V4O7 in P-1 / r2SCANh / net magnetization: 0.55 μB/atom
CdMgSe2 in Pna21, orthorhombic / HSEsol / net magnetization: 0.00 μB/atom
mercuric sulfide in P63mc, hexagonal / r²SCAN / net magnetization: 0.00 μB/atom
Al2Co3Fe in P-3m1, trigonal / r²SCAN / net magnetization: 0.85 μB/atom